First-principles data

GGA-PBEsol gives BaIn2Te4 (P4/nbm) a K_0 of 23 GPa.

Stillinger-Weber (force field) predicts that S3 Se4 Zn7 (#44) has a K_0 of 76 GPa.

SevenNet-0 (machine-learned potential) gives CrMn2Ga (P4/mmm) (remark: doubtful: it relaxed to a cell whose proportions differ from the given one's by over 8%) a K_0 of 226 GPa.

PET-OMat-S+D3(BJ) (machine-learned potential) predicts that Be3 S1 Se2 (#12) has a K_0 of 38 GPa.

r²SCAN predicts that Co1 Mn1 Mo2 V2 (#12) has a K_0 of 257 GPa.

GGA-PBEsol gives Ga1 La5 Se4 (#87) a K_0 of 70 GPa.

MACE-MPA-0 (machine-learned potential) gives ordered Sn0.5GeSi1.5C (#8) (remark: doubtful: it relaxed to a cell whose proportions differ from the given one's by over 8%) a K_0 of 97 GPa.

EAM (force field) gives Ag3 Pd2 Pt1 (#164) a K_0 of 153 GPa.

HSE predicts that Nb1 Ni3 (#194) has a K_0 of 230 GPa.

HSE predicts that ordered In0.5Al0.5P0.25Sb0.5As0.25 (#35) has a K_0 of 60 GPa.

GGA-PBEsol predicts that Ag2 Co1 Nb4 (#65) has a K_0 of 191 GPa.

r²SCAN predicts that Zn4P2BrCl (I-4) has a K_0 of 49 GPa.

GGA-PBEsol gives Ga8 Pd4 Y1 (#139) a K_0 of 122 GPa.

r²SCAN gives Ga1 Ge1 N1 Sr2 (#11) a K_0 of 53 GPa.

GGA-PBEsol gives Cs1 K1 Pt1 Te2 (#44) a K_0 of 24 GPa.

GGA-PBEsol predicts that Ca3HfSn2N6 (C2/m) has a K_0 of 160 GPa.

GGA-PBEsol gives Co1 Ni3 Ru2 (#156) a K_0 of 253 GPa.

GGA-PBEsol gives ordered In0.75Ga0.25Sb0.25As0.75 (#6) a K_0 of 28 GPa.

GGA-PBEsol predicts that MgTe (Fm-3m) has a K_0 of 50 GPa.

GGA-PBEsol predicts that CsReCl6 (R-3) has a K_0 of 11 GPa.

r²SCAN gives Mg2 P2 Pt5 (#123) a K_0 of 178 GPa.

SevenNet-0 (machine-learned potential) predicts that Mo3 Ta4 (#160) has a K_0 of 226 GPa.

r²SCAN gives Sc4TaS2 (Cmcm) a K_0 of 89 GPa.

SevenNet-0 (machine-learned potential) predicts that Nb1 Zn3 Zr4 (#123) (remark: doubtful: it relaxed to a cell whose proportions differ from the given one's by over 8%) has a K_0 of 98 GPa.

SevenNet-l3i5 (machine-learned potential) gives Hf2Zn2Ga (P4/mbm) a K_0 of 122 GPa.

MACE-MPA-0 (machine-learned potential) gives Co3 Fe2 Ga1 (#12) a K_0 of 185 GPa.

GGA-PBEsol gives MgTaNi2 (P4/mmm) a K_0 of 116 GPa.

r²SCAN gives MgCdSSe (Pmc21) a K_0 of 56 GPa.

DFT-LDA predicts that Mo1 Se4 Ti1 (#8) has a K_0 of 55 GPa.

GGA-PBEsol predicts that Bi1 Cu2 O3 (#14) has a K_0 of 107 GPa.

GGA-PBEsol predicts that Ag1 Al2 Mn1 (#123) has a K_0 of 124 GPa.

MACE-MPA-0 (machine-learned potential) predicts that Cr1 Pd5 Ru3 (#44) has a K_0 of 179 GPa.